Crystal & Space group & System & Theory & Remark & Electron effective mass m* [mₑ] & experiment \\
\hline
pyrochlore La$_2$Zr$_2$O$_7$ & - & -1.2% biaxial strain in the (111) plane & DFT (r2SCAN) & - & 1.08 & - \\
Ba$_3$CaSn$_2$O$_8$ & P$\bar{3}$m1 & - & HLE17 & - & 0.53 & - \\
LuTaO$_4$ & Cmc2$_1$ & +1% uniaxial strain along [001] & DFT (PBEsol) & - & 1.68 & - \\
β-O & - & - & r²SCAN+D3(BJ) & - & 2.82 & - \\
BN & R3m & - & DFT (PBEsol) & - & 0.50 & - \\
Na$_3$CrH$_6$ & C2/m & -0.5% biaxial strain in the (001) plane & DFT (PBEsol) & - & 0.86 & - \\
BeCdHgSe$_3$ & Cm & - & DFT (r2SCAN) & - & 0.11 & - \\
CsRbSn$_2$O$_3$ & R$\bar{3}$m & +3.6% shear strain between [1-100] and [0001] & DFT (r2SCAN) & - & 0.32 & - \\
InGaAlTe$_3$ & Cm & +2.4% biaxial strain in the (001) plane, other dimensions held & r²SCAN+D3(BJ) & - & 0.26 & - \\
Sr$_3$N$_2$ & C2/m & +3% uniaxial strain along [100], other dimensions held & DFT (r2SCAN) & - & 0.25 & - \\
SiO$_2$ & P6$_3$22 & -0.8% uniaxial strain along [0001] & TASK & - & 0.59 & SiO2 (amorphous): electron mass 0.5 m_e (film, tunnelling effective mass, thermally grown thin oxide, Fowler-Nordheim tunnelling) \\
Zn2SnSiP4 & I-4 & - & hybrid DFT (HSE06) & - & 0.45 & - \\
delafossite CuInO$_2$ & R$\bar{3}$m & +3% shear strain between [1-100] and [11-20] & DFT (PBEsol) & - & 0.50 & - \\
C6H8Cl2N2Pd & P2/c & -1% biaxial strain in the (010) plane & BEEF-vdW & - & 1.76 & - \\
post-perovskite MgGeO$_3$ & - & at 2 GPa & SCAN+rVV10 & - & 0.31 & - \\
In$_4$Al$_2$P$_3$As$_3$ & P3m1 & - & GAM & - & 0.06 & - \\
RbZn$_4$P$_3$ & R$\bar{3}$m & - & DFT (r2SCAN) & - & 0.30 & - \\
C$_2$H$_6$IP & Pbca & - & r²SCAN+D3(BJ) & - & 1.61 & - \\
Cs3RbSe2 & I-42d & - & DFT (PBEsol) & - & 0.32 & - \\
S & P3$_2$21 & +4.5% biaxial strain in the (11-20) plane & r²SCAN+D3(BJ) & doubtful & 0.55 & - \\
Pb$_4$CdS$_3$Se$_2$ & R3m & - & SCAN+rVV10 & doubtful & 0.17 & - \\
C$_6$H$_{10}$O$_6$ & C2 & at 4 GPa & r²SCAN+D3(BJ) & - & 5.88 & - \\
C$_4$H$_5$N$_3$O$_2$ & P1 & +2% uniaxial strain along [010] & HSE06+D3 & - & 2.75 & - \\
C$_7$H$_5$P & Pc & +1% uniaxial strain along [010] & DFT (r2SCAN) & doubtful: the cell may not be fully relaxed & 2.34 & - \\
Bi$_2$Si$_3$O$_9$ & P6$_3$/m & +0.75% biaxial strain in the (10-10) plane & DFT (r2SCAN) & - & 0.83 & - \\
LiLu$_2$NbO$_6$ & P2$_1$/c & - & r²SCAN+SOC & - & 1.35 & - \\
Ne & Im$\bar{3}$m & - & rVV10 & - & 0.75 & Ne (solid, Fm-3m): electron mass 0.5 m_e (from Wannier series of methyl iodide impurity, impurity absorption spectra) \\
dimorphite (As4S3) & Pnma & -1% biaxial strain in the (001) plane & rev-vdW-DF2 & - & 0.79 & - \\
AlBN$_2$ & Pmm2 & at 6 GPa & revTPSS & - & 0.58 & - \\
Mg5S4Te & I-4 & - & DFT (PBEsol) & - & 0.23 & - \\
CsTaCl$_6$ & C2/m & - & DFT (r2SCAN) & doubtful & 1.74 & - \\
CBr$_3$F$_3$Ge & C2/m & on the lattice of CCl3F3Ge & DFT-LDA & - & 1.24 & - \\